First-principles data

Task: estimate the r2SCAN+rVV10 result for glassy (TeO2)0.8(Li2O)0.2 (remark: a learned potential made the glass; this method failed its lab check; its conductivities tend to be low).
Answer: κAF(300 K) 0.515 W/(m·K) and thermal diffusivity α at 300 K 0.239 mm²/s

Q: What does r2SCAN+rVV10 give for glassy As25S5Se70 (remark: a learned potential made the glass; this method failed its lab check; its conductivities tend to be low)?
A: The κAF(300 K) is 0.139 W/(m·K) and the thermal diffusivity α at 300 K is 0.105 mm²/s.

Q: What does r2SCAN+rVV10 give for glassy Al0.54B0.46O1.5 (remark: a learned potential made the glass; this method failed its lab check; its conductivities tend to be low)?
A: The κAF(300 K) is 0.979 W/(m·K) and the thermal diffusivity α at 300 K is 0.459 mm²/s.

Q: What does r2SCAN+rVV10 give for glassy Ge39S8Se53 (remark: a learned potential made the glass; this method failed its lab check; its conductivities tend to be low)?
A: The κAF(300 K) is 0.172 W/(m·K) and the thermal diffusivity α at 300 K is 0.125 mm²/s.

Q: What does r2SCAN+rVV10 give for glassy Ta0.8Bi0.2O2.3 (remark: a learned potential made the glass; this method failed its lab check; its conductivities tend to be low)?
A: The κAF(300 K) is 0.634 W/(m·K) and the thermal diffusivity α at 300 K is 0.292 mm²/s.

Q: What does r2SCAN+rVV10 give for glassy Si0.55Ge0.34Ca0.11O1.89 (remark: a learned potential made the glass; this method failed its lab check; its conductivities tend to be low)?
A: The κAF(300 K) is 0.704 W/(m·K) and the thermal diffusivity α at 300 K is 0.384 mm²/s.

Q: What does r2SCAN+rVV10 give for glassy HfSiZrOxNy (Hf:Si:Zr = 64:20:16, O:N = 88:12) (remark: a learned potential made the glass; this method failed its lab check; its conductivities tend to be low)?
A: The κAF(300 K) is 0.757 W/(m·K) and the thermal diffusivity α at 300 K is 0.315 mm²/s.

Task: estimate the r2SCAN+rVV10 result for glassy Si0.5Al0.25P0.25O2 (remark: a learned potential made the glass; this method failed its lab check; its conductivities tend to be low).
Answer: κAF(300 K) 0.864 W/(m·K) and thermal diffusivity α at 300 K 0.486 mm²/s